{"compound": "PtPBr", "space_group": "P3m1", "system": "P-site Ge (GeP), sublattice concentration 1/9", "method": "rev-vdW-DF2", "mean density of states in a window of roughly ±0.4 eV centred on EF [states/eV per atom]": 0.208}
{"compound": "ScTaMo4", "space_group": "F-43m", "method": "rVV10", "mean density of states in a window of roughly ±0.4 eV centred on EF [states/eV per atom]": 0.583}
{"compound": "TiVZn6", "space_group": "P4/mmm", "method": "DFT-PBE", "mean density of states in a window of roughly ±0.4 eV centred on EF [states/eV per atom]": 0.637}
{"compound": "BiSbTa2Se8", "system": "2D slab", "method": "DFT-PBEsol", "mean density of states in a window of roughly ±0.4 eV centred on EF [states/eV per atom]": 0.286, "alloy formation energy referenced to the corresponding SbTaSe4 and BiTaSe4 sheets [meV/atom]": 0.307}
{"compound": "MnCoAlIn", "space_group": "Imma", "method": "DFT-PBEsol", "mean density of states in a window of roughly ±0.4 eV centred on EF [states/eV per atom]": 0.906, "spin polarization near the Fermi level [%]": -38.44, "maximum atom-resolved spin moment [μB]": 2.543}
{"compound": "BiInH6", "space_group": "P4/mmm", "system": "neutral vacant H site (VH) (next to 2 In), supercell size: 32 atoms", "method": "DFT-PBEsol", "mean density of states in a window of roughly ±0.4 eV centred on EF [states/eV per atom]": 0.110}
{"compound": "Zr2TiN3", "space_group": "P-3m1", "method": "MS2", "mean density of states in a window of roughly ±0.4 eV centred on EF [states/eV per atom]": 0.350}
{"compound": "GeSi2C2Sn", "space_group": "I-4m2", "method": "revTPSS", "mean density of states in a window of roughly ±0.4 eV centred on EF [states/eV per atom]": 0.147}